Calculated properties

a collision-limit estimate on PBE0-D3(BJ) predicts that the gas-phase reaction Te(iPr)2 → Te(iPr) + iPr (remark: not checked against measurements) has a log10 k∞ (s⁻¹), upper bound, 200 °C of -1.4, a log10 k∞ (s⁻¹), upper bound, 300 °C of 2.4 and a log10 k∞ (s⁻¹), upper bound, 400 °C of 5.1.
transition-state theory on r2SCAN+rVV10 gives the reaction [C4H10O3P]* + Mo(CO)6 → [C4H10O3P]Mo(CO)5* + CO at a full inhibitor layer of butylphosphonic acid (bound by BuPO3H2 + OH* → PC4H10O3* + H2O; 3.4 per nm²), less one molecule per cell, on amorphous SiO2 with 4.1 OH per nm² (1.45 nm² cell, gas at 10 Pa) (remark: not checked against measurements; an unconfirmed saddle; one patch of a glass that a learned potential made; the separated products may be too high; the slab has a lower form; with estimated vibrations) a log10 of net reaction events per site per second at 150 °C, disregarding competing reactions of -5.6, a log10 of net reaction events per site per second at 250 °C, disregarding competing reactions of -4.6 and a log10 of net reaction events per site per second at 350 °C, disregarding competing reactions of -3.8.
r2SCAN meta-GGA predicts that H_O (one H on an O site) in amorphous InGaZnO₄ (charge +1, with H bonded to Zn at 1.80 Å, Ga at 1.83 Å, In at 2.27 Å, and 2.53 Å from the nearest O) (remark: a learned potential made the glass; this method's wavenumbers just missed their lab check) has a wavenumber of the stiffest harmonic H mode of 1224 cm-1 and a net atomic charge of H from Bader analysis of -0.49 e.
optB88-vdW//rev-vdW-DF2 gives the reaction Ru(cymene)(tmm)* → Ru(cymene)* + tmm* on Ru(0001) precovered with 10.1 H per nm² (1.59 nm² cell, cymene: p-cymene, tmm: trimethylenemethane) (remark: the same calculation in rev-vdW-DF2 missed its lab check on clean surfaces' barriers; the search may have missed a lower arrangement of the layer; the path may rise further; only an estimate, as no saddle converged) a forward activation barrier from the adsorbed reactant of 0.07 eV.
PBE0-D3(BJ)/SMD//B3LYP-D4 predicts that the SiH(OH)-Si + HF₂⁻ reaction in water (Si–Si cleavage, (100)-like edge of the H-capped Si10 cage) (3 further explicit waters, etchant at 1 mol/L, associative path) (remark: this method missed its lab check; the vibrations don't confirm a saddle) has a Gibbs free energy barrier at 25 °C (largest rise from the reactants or any preceding minimum) of 61.3 kJ/mol and a log10 of the reaction rate per bond in 1/s from the Eyring equation at 25 °C with 1 M etchant of 2.1.
RPBE ΔSCF on r2SCAN+rVV10 geometries predicts that a C atom (in C8H24N4Ta; bonded to 3 H and N; one of 8 alike) of reacted Ta(NMe2)5 (split into C8H24N4Ta (on Al and Ru), C2H5N (on Al and Ru) and H (on Ru)) on pristine RuAl(110) (coverage 1.00 per nm²) (remark: not checked against measurements; other products may be lower) has a C 1s binding energy shift relative to C bonded to 3 H and N in gas-phase Ta(NMe2)5, with the work function of the adsorbate-free surface added of -0.53 eV.
rev-vdW-DF2//r2SCAN+rVV10 gives MoCl5 adsorbed on a full inhibitor layer of hexanethiol (bound by HexSH → C6H13* + S* + ½ H2; 2.6 per nm²), less one molecule per cell, on pristine Mo(110) (1.54 nm² cell) (remark: not checked against measurements; its electronic state is in doubt) an E_ads of the molecule (negative = bound) of -5.90 eV.
HSE06 ΔSCF on r2SCAN geometries gives an O–O defect pair (O_C–Oᵢ) in 4H-SiC (4H polytype, charge 0, on the C site with 4 Si at 1.89 Å, atom: O with 2 Si at 1.62 Å, part of the defect, the lower in binding energy of 2 such) (remark: such values missed their lab check) an O 1s core-level shift with respect to O_C in the +2 charge state of -3.35 eV.